Simulation summary

[DFT-PBEsol] Rb4O8ICl3 (No. 44): E_f = -0.83 eV/atom
[N12] Y2CoAl4Ge2(101) surface (No. 139), 8.0 Å slab: density of states within about 0.2 eV of the Fermi energy = 0.642 states/eV per atom
[MACE-MPA-0 (machine-learned potential)] TiZrO (No. 156): C44 = 77.27 GPa, νH = 0.320, polycrystalline longitudinal sound velocity = 6.911 km s⁻¹, polycrystalline transverse sound velocity = 3.554 km s⁻¹, ΘD (elastic) = 488.5 K
[DFT-PBEsol] Mg5In2Sn2, (001) slab, about 12 Å thick, orientation given in the ordered crystal's axes, with gallium in place of the outermost indium: computed bandgap = 0.00 eV
[DFT-HSE06] NaSO2Br (No. 11): computed largest spacing between adjacent energy levels near the Fermi level = 2.572 eV, computed E_LUMO − E_HOMO = 2.572 eV
[DFT-PBEsol] Pu3Ga (Pm-3m), (111) surface, 10.3 Å film (remark: not the ground state; doubtful): total magnetic moment per atom = 4.24 μ_B/atom
[DFT-r2SCAN] La3GaO (No. 12): density of states within about 0.4 eV of the Fermi energy = 0.814 states/eV per atom
[DFT-HSE06] ErCu2Si2 (I4/mmm), (100) surface, 5.9 Å film (remark: doubtful): density of states within about 0.2 eV of the Fermi energy = 0.351 states/eV per atom
[PET-MAD-S 1.6 (machine-learned potential)] In2AlSb3(100) surface (No. 59), 10.0 Å slab: specific surface energy = 0.34 J m-2
[r2SCAN+SOC] MgIn2HfO6 (No. 146): computed largest spacing between adjacent energy levels near the Fermi level = 3.238 eV, computed E_LUMO − E_HOMO = 3.238 eV
[r2SCAN+SOC] KSmF4(001) surface (No. 62), 7.7 Å slab: largest single-site spin moment (m_max) = 4.773 Bohr magnetons, magnitude of the largest atomic orbital magnetic moment = 0.605 Bohr magnetons
[DFT-r2SCAN] Ge7Si (No. 6), neutral silicon antisite on the germanium site (Si_Ge) (site 6 of 7), 32-atom host supercell: mean radial displacement of the defect's first coordination shell (positive outward) = -0.040 Å, maximum atomic displacement in the host lattice = 0.041 Å